Calculated properties

m-HfO2, Sc on the Hf site next to Zr on the Hf site, charge 0, spin 1/2, about C1 symmetry, nucleus: O with 3 Hf at 2.04 to 2.18 Å, 2.71 Å from the atom with the most spin
functional: HSE
remark: the sign means little, as η is near 1
quadrupole coupling eQVzz/h of ¹⁷O: -1.43 MHz
field-gradient asymmetry η: 0.98

monoclinic ZrO2, Rh on the Zr site, charge -2, spin 1/2, about C1 symmetry, nucleus: O with 3 Zr at 2.04 to 2.20 Å, 4.63 Å from the atom with the most spin
functional: PBEsol on HSE06 geometries
remark: this charge is never the stable one; the sign means little, as η is near 1
quadrupole coupling eQVzz/h of ¹⁷O: -0.76 MHz